First-principles data

crystal, symmetry, theory, K0 [GPa], experimental value
ZnAl2Rh2O7, R3m, DFT-r2SCAN, 225, -
Lu3HfCN3, "R3m, #160", DFT-r2SCAN, 195, -
scheelite-type hafnium germanate, -, DFT-r2SCAN, 238, bulk modulus = 242 GPa
BPSe2S2, "P1, #1", r²SCAN+rVV10, 40, -
Zr12P13Se11, "Pmm2, #25", DFT-r2SCAN, 43, -
Ti2IrCuSn2, "I-42d, #122", DFT-r2SCAN, 135, -
Co4P6N12S, "I-43m, #217", DFT-r2SCAN, 160, -
Li2PdO2, "Immm, #71", DFT-r2SCAN, 102, -